Simulation summary

formula	symmetry	system	theory	remark	result
PZT 50/50	R3m, rhombohedral	Mo_i center	DD-RSH-CAM	this charge state isn't settled	distance from the Mo atom to its nearest neighbour, O (charge -1) 2.14 Å; distance from the Mo atom to its nearest neighbour, O (charge -2) 2.16 Å
B-tantalum pentoxide	-	Mo_Ta center	DD-RSH-CAM	-	distance from the Mo atom to its nearest neighbour, O (charge -2) 1.99 Å; displacement of the Mo atom from the lattice site (charge -2) 0.12 Å; distance from the Mo atom to its nearest neighbour, O (charge -3) 2.01 Å; displacement of the Mo atom from the lattice site (charge -3) 0.24 Å